Crystal, Case, Theory, Remark, Result
HCHO* dissociation to CH2* + O* at the (10-15) surface of ruthenium, -, r2SCAN+rVV10//rev-vdW-DF2, the same calculation in rev-vdW-DF2 missed its lab check, activation barrier relative to the adsorbed reactant 0.78 eV; transition-state energy relative to the gas-phase reactant -1.28 eV
surface reaction CHCHC_ads → CCHC_ads + H_ads on Rh(111) with 4.0 × 10¹⁴ cm⁻² of preadsorbed N, surface cell area 1.01 nm², rev-vdW-DF2, "this method missed its lab check on clean surfaces' barriers; the layer rearranges into a higher form than its reference, and a lower one may exist", "activation barrier relative to the adsorbed reactant 0.90 eV; Ea,rev (from separately adsorbed products) 0.37 eV; ETS(covered) − ETS(clean), both relative to the gas phase 0.54 eV"
reaction Mo((CH3)3CN)2(N(CH3)2)2* → Mo(CH3C(CH2)(CH3)N)((CH3)3CN)(N(CH3)2)2* + H* on Mo(321) precovered with 5.4 Al per nm², surface cell area 1.67 nm², optB88-vdW//rev-vdW-DF2, the same calculation in rev-vdW-DF2 missed its lab check on clean surfaces' barriers, activation barrier relative to the adsorbed reactant 0.78 eV; transition-state energy relative to the gas-phase reactant -2.25 eV
reaction Ir(MeCp)(chd)* → Ir(MeCp)* + chd* on Ir(111), "chd: 1,3-cyclohexadiene", optB88-vdW//rev-vdW-DF2, "the same calculation in rev-vdW-DF2 missed its lab check; the path may rise further; only an estimate, as no saddle converged", activation barrier relative to the adsorbed reactant 1.42 eV; transition-state energy relative to the gas-phase reactant 0.15 eV
H transfer from adsorbed CH3NCH2 to the Mo/Si-terminated tetragonal MoSi2(110) surface to give CH2NCH2* and H*, -, rev-vdW-DF2, this method missed its lab check, activation barrier relative to the adsorbed reactant 0.90 eV; transition-state energy relative to the gas-phase reactant -1.25 eV
AlH3Cl(ads) → AlH2Cl(ads) + H(ads) on Al-terminated γ-TiAl(110), -, rev-vdW-DF2, this method missed its lab check; a bond is so stretched that an adsorbate may be little more than its pieces, activation barrier relative to the adsorbed reactant 0.13 eV